## Fe2NiRh in I4/mmm
DFT-r2SCAN results
saturation magnetization: 1.84 T
P(E<sub>F</sub>): -70 %

## CoFeO<sub>6</sub>Sb in P-31c, No. 163
r²SCAN+U results
saturation magnetization: 0.76 T

## K<sub>3</sub>NpSe<sub>6</sub>V<sub>2</sub> in C2/m, No. 12
r²SCAN+rVV10 results
saturation magnetization: 0.31 T
P(E<sub>F</sub>): 100 %

## NiPd<sub>12</sub>Pt<sub>3</sub> in P4/mmm, No. 123
DFT-r2SCAN results
saturation magnetization: 0.33 T
P(E<sub>F</sub>): -51 %

## CuNa<sub>4</sub>O<sub>6</sub>Po in C2/c, No. 15
r²SCAN+U results
saturation magnetization: 0.079 T

## Fe<sub>17</sub>Gd<sub>2</sub>N<sub>3</sub> in R-3m, No. 166
DFT-r2SCAN results
saturation magnetization: 1.29 T
P(E<sub>F</sub>): 9 %

## Cu<sub>3</sub>Mn<sub>4</sub>O<sub>12</sub> in Immm, No. 71
r²SCAN+U results
saturation magnetization: 0.063 T
P(E<sub>F</sub>): 67 %

## CaYCu in I4mm
DFT-r2SCAN results
saturation magnetization: 0.059 T
P(E<sub>F</sub>): 13 %

## CGaRu<sub>2</sub>Y in Cmcm, No. 63
DFT-r2SCAN results
saturation magnetization: 0.054 T
P(E<sub>F</sub>): -5 %

## EuGaO<sub>12</sub>Rb<sub>2</sub>Si<sub>4</sub> in C2/c, No. 15
DFT-r2SCAN results
saturation magnetization: 0.23 T

## Ni<sub>2</sub>PdY<sub>8</sub> in C2/m, No. 12
DFT-r2SCAN results
saturation magnetization: 0.037 T
P(E<sub>F</sub>): 0.0 %

## Fe<sub>15</sub>Ge in Cmmm, No. 65
DFT-r2SCAN results
saturation magnetization: 2.40 T
P(E<sub>F</sub>): -41 %

## Fe<sub>2</sub>Pd<sub>8</sub>Pt in Immm, No. 71
DFT-r2SCAN results
saturation magnetization: 0.68 T
P(E<sub>F</sub>): -44 %

## BrCeO<sub>2</sub>Sr in Cmc2<sub>1</sub>, No. 36
r²SCAN+U results
saturation magnetization: 0.10 T

## CsAgNpSe3 in Cmcm
r²SCAN+rVV10 results
saturation magnetization: 0.20 T

## Ba<sub>3</sub>O<sub>7</sub>Ru<sub>2</sub> in I4/mmm, No. 139
DFT-r2SCAN results
saturation magnetization: 0.28 T
P(E<sub>F</sub>): -77 %